crystal & symmetry & system & theory & remark & result \\
\hline
rhombohedral NaHoS2(10-14)/cubic AlP(110) & - & - & r²SCAN+rVV10 with HSE06 band edges & 4f levels left out & E_v(NaHoS2) - E_v(AlP) -1.46 eV; E_c(NaHoS2) - E_c(AlP) -0.616 eV \\
cubic ScRh3(110) on an orthorhombic AlGaN2(100) [wurtzite (11-20)] substrate & - & - & r²SCAN+rVV10 & this method failed a lab check: work of separation & W_sep 2.52 J/m2 \\
InAs–Al0.875Ga0.125As0.4375Sb0.5625 heterointerface on a (001) InP substrate & - & - & HSE06 + spin-orbit coupling & - & E_c(Al0.875Ga0.125As0.4375Sb0.5625) - E_c(InAs) 1.13 eV; E_v(InAs) - E_v(Al0.875Ga0.125As0.4375Sb0.5625) 0.0279 eV; computed band gap of InAs 0.319 eV; computed band gap of Al0.875Ga0.125As0.4375Sb0.5625 1.48 eV \\
1L MoSe2 supported on TaC(100) & - & - & r²SCAN+rVV10 & - & work of adhesion W_adh for rigid separation 0.652 J/m2; interfacial separation d_int 3.07 Å; work function Φ of the contact 3.65 eV; ΔE_vac on adding the sheet 0.482 eV \\
InxGa1−xN (x = 0.125)–AlxGa1−xN (x = 0.5) heterointerface on a (10−10) GaN substrate & - & - & HSE06 + spin-orbit coupling & this method failed a lab check: barrier for holes & E_v(In0.125Ga0.875N) - E_v(Al0.5Ga0.5N) 0.421 eV \\
cubic Pt(100) on orthorhombic BaCeO3(010) & - & - & r²SCAN+rVV10 with HSE06 band edges & this method failed a lab check: a barrier's change between two metals on one substrate & electron Schottky barrier 1.93 eV; hole Schottky barrier 1.97 eV \\
cementite-type Pd3P & - & (2 0 1) facet & r²SCAN & - & work function φ 4.85 eV \\
cubic InAs(100) on a cubic KMnF3(100) substrate & - & - & r²SCAN+rVV10 & - & W_sep 0.742 J/m2; closest atomic contact across the interface 2.19 Å; dipole-induced potential shift at the interface -0.164 eV \\
PtGa2 on top of Ge(001) & - & - & r²SCAN & - & interfacial energy γ 0.798 J/m2 \\
cubic CdTe(110) on a trigonal CaMg2N2(10-11) substrate, fit 3 & - & - & r²SCAN+rVV10 & - & W_sep 0.508 J/m2; closest atomic contact across the interface 2.35 Å; dipole-induced potential shift at the interface 1.70 eV \\
rhombohedral ZnTiO3(0001)/hexagonal MoS2(0001) & - & - & r²SCAN+rVV10 with HSE06 band edges & - & E_v(ZnTiO3) - E_v(MoS2) -0.553 eV; E_c(ZnTiO3) - E_c(MoS2) 2.76 eV \\
VW4B3 & P4/mbm & - & r²SCAN & - & ΔE_f -0.45 eV/atom \\